Simulation summary

formula & symmetry & system & method & result & measured \\
\hline
ordered Hf0.5Ti0.5O2 & P2/c, No. 13 & - & r2SCAN meta-GGA & mean atomic volume 12.7 Å3/atom & - \\
MgMn3SeSTe2 & Pm, No. 6 & using the MgCd3SeSTe2 cell parameters & HSEsol & computed band gap 1.44 eV & - \\
CeAgGe & P63mc & - & DFT (PBEsol) & enthalpy of formation -0.49 eV/atom & - \\
Ga3AlSbP2N & Pmm2 & - & MACE-MPA-0 (machine-learned potential) & bulk modulus K 76 GPa & - \\
α-GeTe & R3m, No. 160 & +1% [11-20] uniaxial strain & r2SCAN meta-GGA & lowest q = 0 optical phonon frequency ν_opt (minus sign if imaginary) 98.83 1/cm; mean phonon thermal conductivity κ_ph at a temperature of 300 K 3.252 W/m·K; lattice contribution to the thermal conductivity normal to the c axis at 300 K 3.972 W/m·K; c-axis lattice thermal conductivity at 300 K 1.813 W/m·K; orientation-averaged phonon thermal conductivity at 300 K for isotopically pure material 3.338 W/m·K & GeTe (rhombohedral, R3m): thermal conductivity 3.37 W/(m K) (polycrystal, 7.8e+20 carriers per cm³, 298 K, lattice part); unstrained GeTe (R3m): thermal conductivity 4.4 W/(m K) \\
delta′-NbN & P63/mmc & - & HSE12 & computed band gap 0.00 eV & NbN (phase not stated): band gap 0 eV (a metal, no gap) \\
CoNiCuGa2 & P3m1 & - & PET-OMat-S (machine-learned potential) & Voigt–Reuss–Hill shear modulus 50.48 GPa; Young's modulus (Voigt–Reuss–Hill average) 134.1 GPa; elastic stiffness constant C11 208.6 GPa; elastic stiffness constant C12 106.3 GPa; elastic stiffness constant C13 73.67 GPa; elastic stiffness constant C33 247.3 GPa & - \\
Sn2Si2CGe3 & Amm2 & - & HSE12 & mean atomic volume 21.3 Å3/atom & - \\
Ti2WNi & P4/mmm, No. 123 & - & DFT-LDA & lowest q = 0 optical phonon frequency ν_opt (minus sign if imaginary) 149.8 1/cm & - \\
Sr2TiAlO6 & Fm-3m, No. 225 & - & r2SCAN meta-GGA & mean atomic volume 11.5 Å3/atom & - \\
Hf2Si2TeSe & P4mm, No. 99 & - & DFT (PBEsol) & average DOS within approximately ±0.2 eV of the Fermi level 0.091 states/eV per atom; Voigt–Reuss–Hill shear modulus 63.94 GPa; Young's modulus (Voigt–Reuss–Hill average) 152.2 GPa; elastic stiffness constant C11 224.1 GPa; elastic stiffness constant C12 58.17 GPa; elastic stiffness constant C13 55.63 GPa & - \\
ordered Sn0.125Ge0.25Si0.625 & Pmm2, No. 25 & -1.2% equibiaxial strain in (100) & r2SCAN meta-GGA & largest Ge–ligand distance in the first coordination shell 2.409 Å; strain along the (100) plane normal 0.596 % & - \\